In1 Na1 O1 [P4/mmm, tetragonal] by DFT (LDA) → volume 15.7 Å³/atom